| compound | space group | system | theory | remark | result | experimental value |
|---|---|---|---|---|---|---|
| CuTcO4 (copper technetium oxide) | No. 186 | (0001)-oriented surface | r²SCAN+U+rVV10 | may be polar | surface energy 0.33 J/m² | - |
| CaY7Mn7ThO24 | No. 1 | - | r²SCANh | - | volume 11.7 Å³ per atom | - |
| CdBe4Te5 | Pmn21 | interstitial H | r²SCAN, against HSE06's band edges | - | defect's donor level, below the conduction-band bottom 1.46 eV; defect's acceptor level, above the valence-band top 0.39 eV; defect's deepest level, from the nearer band edge 0.39 eV; formation energy of interstitial H⁺ at the valence-band top, from H2 gas 1.59 eV | - |
| Th6Pd16Al7 intermetallic | No. 225 | interstitial H atom (H_{i}) | r²SCAN | - | binding energy of one added H atom 0.85 eV; volume that one added H atom takes up 1.6 Å³; change of the cell's net moment with one H atom added 0.00 μB | - |
| GaAl2CrVSiO12 | No. 2 | interstitial Cu atom (Cu_{i}) | r²SCAN | - | volume that one added Cu atom takes up 2.1 Å³; change of the cell's net moment with one Cu atom added 1 μB | - |
| ordered BeGe0.5Si0.5P2 | No. 82 | - | r²SCAN | - | volume 17.1 Å³ per atom | - |
| SiTe2 | I-43m | - | r²SCAN | - | net magnetic moment 0.00 μB per atom | - |
| LiBaLaTeO6 | No. 146 | - | r²SCAN | - | net magnetic moment 0.00 μB per atom | - |
| ordered Cd0.25Zn0.75Te0.25Se0.75 | No. 160 | - | r²SCAN+rVV10 | - | net magnetic moment 0.00 μB per atom | - |
| (001) Sn28O41Se surface | No. 1 | - | r²SCAN+rVV10 | - | surface energy 0.12 J/m² | - |
| Na2(NO2)(NO3) | No. 5 | spin-paired calculation | r²SCAN | - | density 2.28 g/cm³; cohesive energy 3.83 eV/atom | - |
| (0001) Ba5Ru2O9I2 surface | No. 166 | - | r²SCAN+rVV10 | - | surface energy 0.11 J/m² | - |
| C32H34BO4N | No. 1 | - | r²SCAN+D4 | - | formation energy -0.12 eV per atom | - |
| Ca2ZnSb2 (calcium zinc antimonide) | No. 122 | elements: metals | r²SCAN+rVV10 | another defect is cheaper | energy of the cheapest swap of two unlike atoms 3.30 eV | - |
| YB2C2 | No. 127 | - | r²SCAN | - | volume 10.2 Å³ per atom | - |
| MnCoAs (manganese cobalt arsenide) | No. 62 | - | r²SCAN | - | density 7.87 g/cm³; energy above competing phases 37 meV/atom; cohesive energy 3.90 eV/atom; states at Fermi level 0.25 per eV per atom | - |
| Y-124 (Ba2YCu4O8) | No. 65 | - | r²SCAN | - | bulk modulus 118 GPa | bulk modulus = 120 GPa (adiabatic) |
| Hf15IO32 | P1 | - | r²SCAN | - | formation energy -3.54 eV per atom | - |
| CaMg3Pt2Ga2 intermetallic | No. 156 | - | r²SCAN | - | density 6.81 g/cm³; cohesive energy 3.74 eV/atom; states at Fermi level 0.326 per eV per atom | - |
| YCu3Au2 intermetallic | No. 160 | (11-20)-oriented surface | r²SCAN | - | surface energy 1.48 J/m² | - |
| orthorhombic perovskite GdRhO3 | - | - | BEEF-vdW | - | calculated band gap 0.79 eV | - |
| CuAg3Au2 intermetallic | No. 12 | (20-1)-oriented surface | r²SCAN | - | surface energy 1.08 J/m² | - |
| MgPt3B2 | P6222 | - | r²SCAN | - | calculated band gap 0.00 eV | - |
| Lu2Pd2Pb intermetallic | No. 127 | (201)-oriented surface | RPBE | - | adsorption energy of C by RPBE 3.16 eV; adsorption energy of CH3 by RPBE 0.73 eV; adsorption energy of C less that of CH3 by RPBE 2.43 eV | - |